Compound  Space group  Method  V/N [A^3/atom]
rhombohedral AuNO₃  #167  MS0  13.5